At the r2SCAN+rVV10 level, Sr-alloyed rock-salt MgO containing 4 Sr in place of Mg per 16 formula units (one quasi-random cell, stress-free, space group P1) (remark: not checked against measurements) shows an O weight at the valence band maximum (VBM) of 0.85, a Sr weight at the valence band maximum (VBM) of 0.15, a fraction of Mg character at the bottom of the conduction band of 0.41, a fraction of O character at the bottom of the conduction band of 0.40 and a fraction of Sr character at the bottom of the conduction band of 0.19.
At the PBEsol level, the band of the Si-H stretch of SiH bonded to Ge and two Si (one mode per cell) at the reacting site after the step Cl* + H* → HCl(g) (at two bonded surface atoms (Si-Cl and Ge-H)) on H-terminated Si(110) (apart from the reaction site) (1.3 nm² cell) (remark: the product may have lower forms) shows an average bond length for the stretching mode of 1.512 angstrom.
According to HSE06, a nearest-neighbor N(O)–V(Zn) pair in wurtzite zinc oxide in P63mc (charge -2, spin 1/2, about Cs symmetry, nucleus: O with 3 Zn at 1.88 to 1.89 Å, 3.6 Å from the atom with the most spin, mean of 2 alike) has an isotropic part of the ¹⁷O hyperfine tensor of -1.44 MHz, an anisotropic ¹⁷O hyperfine coupling constant b (A∥ = a + 2b) of -0.80 MHz, a ¹⁷O quadrupole coupling constant of 4.34 MHz, an EFG asymmetry (Vxx − Vyy)/Vzz of 0.00, a net spin within the atom's Voronoi cell of 0.004 electrons and a l = 1 component of the spin population in the atom's PAW sphere of 0.003 electrons.
According to r²SCAN, W in Im-3m (in biaxial tension in (111), equal strains in the plane, free along its normal) (remark: past the first instability in r2SCAN) has a ΔV/V0 at 12% biaxial strain of 18.1 %, a ΔV/V0 at 14% biaxial strain of 21.6 %, a ΔV/V0 at 16% biaxial strain of 25.1 %, a ΔV/V0 at 18% biaxial strain of 28.6 %, a ΔV/V0 at 20% biaxial strain of 32.1 % and a ΔV/V0 at 22% biaxial strain of 35.6 %.
At the HISS level, a Hg(Ga) center in alpha-gallium nitride (net spin 2 μB at charge +1 and 1 μB at charge 0) (remark: such values missed their lab check) shows a reorganization energy in charge state +1, from the optimized geometry of charge state 0 of 0.49 eV, a Huang–Rhys factor in charge state +1, starting from the geometry of charge state 0 of 23, an effective phonon energy ħΩ in charge state +1, along the +1/0 configuration coordinate of 16 meV, a reorganization energy in charge state 0, from the optimized geometry of charge state +1 of 0.66 eV, a Huang–Rhys factor in charge state 0, starting from the geometry of charge state +1 of 26 and an effective phonon energy ħΩ in charge state 0, along the +1/0 configuration coordinate of 21 meV.
According to r2SCAN with semicore states, an In atom (bonded to 6 O at 2.11 to 2.28 Å) in amorphous form of In2O3 (defect-free, quenched sample 2) (remark: such values missed their lab check, which had only other elements; a learned potential made the glass) has a QCC C_Q for In-115 of 132 MHz.
At the r2SCAN-D4//PBE0-D3(BJ) level, gaseous ScCl (remark: a ground state's spin is unsure) shows an energy of the triplet relative to the singlet of -7.5 kJ/mol.
At the scalar-relativistic r2SCAN level, the Be–Tc pair (neutral atoms, isolated) (lowest electronic state found, spin-unrestricted) shows a S² expectation value at an internuclear distance of 0.8 Å of 0.76, a S² expectation value at an internuclear distance of 0.9 Å of 0.76, a S² expectation value at an internuclear distance of 1 Å of 0.77, a S² expectation value at an internuclear distance of 1.1 Å of 3.88, a S² expectation value at an internuclear distance of 1.2 Å of 3.91 and a S² expectation value at an internuclear distance of 1.3 Å of 3.97.
According to HSE06 on r2SCAN geometries, a Ga atom (neighbours O at 1.81, 1.86, 2.09 and 2.10 Å; nearest metal Zn at 2.92 Å; 1.85 Å from the defect) with the most spin in its sphere at an O vacancy (charge +1; the missing O was bonded to 2 In, 1 Ga and 1 Zn; nearest metals Ga at 1.8 Å, In at 2.3 Å, In at 2.4 Å, Zn at 2.5 Å and Ga at 3.2 Å) in amorphous In-Ga-Zn oxide (In:Ga:Zn = 2:1:3) (remark: a learned potential made the glass; it may ionize in a larger cell; this form is never the stable one in HSE06) has a l = 0 component of the spin population in the atom's PAW augmentation sphere of 0.057 electrons, a p contribution to the atom's net spin in its projector augmented-wave (PAW) sphere of 0.053 electrons and an on-site d spin population (PAW sphere) of 0.012 electrons.
According to HSE06, a nearest-neighbor F(O)–H(i) pair in wurtzite beryllium oxide (in its lowest form at each charge) (remark: not checked against measurements) has a relaxation volume ΔV_rel of the 0 charge state of 7.9 Å3, a strain derivative of the formation energy in charge state 0 under tensile biaxial strain in the (001) plane of -169 meV/%, a strain derivative of the defect formation energy for uniaxial stress along [100] (tensile strain positive), charge state 0, minimum over defect orientations of -84 meV/% and a rate of change of the formation energy with uniaxial-stress tensile strain along [100], q = 0, highest value over orientations of -22 meV/%.
According to DD-PBE0 on HSE06 geometries, a nearest-neighbor Al(Si)–V(C) pair in 4H-silicon carbide in P63mc (4H polytype, charge -2, spin 1/2, on the hexagonal site of Si and the quasi-cubic site of C, about Cs symmetry, nucleus: C with 3 Si at 1.84 to 1.86 Å and 1 Al at 2.05 Å, 3.57 Å from the atom with the most spin, mean of 2 alike) has an isotropic HFCC for ¹³C of 11.7 MHz, a dipolar ¹³C hyperfine coupling constant T (A∥ = a_iso + 2T) of 1.90 MHz and a net spin within the atom's Voronoi cell of 0.018 electrons.
According to LAK on r2SCAN geometries, an O atom (bonded to 2 In and 1 Ga; 2.83 Å from the defect) (the higher in coupling of 2 such) at an O vacancy (charge 0; the missing O was bonded to 3 In and 1 Ga; nearest metals In at 1.7 Å, In at 2.0 Å, Ga at 2.2 Å, In at 2.7 Å and Ga at 3.3 Å) in amorphous In-Ga oxide (In:Ga = 2:1) (remark: such values missed their lab check; a learned potential made the glass; includes a lasting rearrangement of the glass) has a ¹⁷O NMR quadrupolar coupling parameter C_Q of 4.83 MHz.
According to r²SCAN, an O vacancy holding two H in amorphous In-Ga-Zn oxide (In:Ga:Zn = 4:1:1) (mean over sites) (remark: a learned potential made the glass; not checked against measurements) has a reaction energy per H atom for vacancy filling by H2 gas (negative if favourable), vacancy charge +2 empty and 0 filled, EF at the conduction band minimum of 0.77 eV.
At the dielectric-dependent r2SCAN hybrid on r2SCAN geometries level, the 90-degree Shockley partial in gallium phosphide in F-43m (Burgers vector 1/6⟨112⟩, line along ⟨110⟩, glide plane (111), core structure: glide set, with the double-period reconstruction, dipole array with cores 19 Å apart) (remark: the same calculation in HSE06 missed its lab check) shows a highest occupied electronic state of the two cores, referenced to the bulk valence band edge (bulk Eg = 2.35 eV) of 0.50 eV and a lowest unoccupied level relative to the bulk VBM (over both cores, bulk band gap 2.35 eV) of 1.77 eV.
At the r2SCAN+rVV10 level, a free-standing (100) film of 8 cation layers cut from tetragonal (P42/nmc) HfO2 (indexed on a 3.6 × 3.6 × 5.2 Å cell, with 3 HCl taken up on each face per 37 Å² cell) (remark: not checked against measurements; rough, as the bare film leaves this phase) shows an E_ads per HCl on the clean slab (negative if exothermic) of -1.484 eV.
According to r2SCAN+rVV10, one Ru atom on free-standing pristine monolayer 1H-MoS2 (remark: not checked against measurements; assumes that the spin changes freely) has a ΔE‡ for passage through the sheet, relative to the landing site of 3.33 eV.